dried amorphous SiO₂ surface exposing strained Si sites (free OH density 1.4 nm⁻²), SiCl4 adsorbed, 1.45 nm² cell, gas at 10 Pa / transition-state theory on HSE06-D3(BJ)//r2SCAN+rVV10 (remark: not checked against measurements; one patch of a glass that a learned potential made; the slab has a lower form) / log10 of the equilibrium site occupancy (fraction of sites) by the intact molecule at 250 °C, neglecting reactions -5.9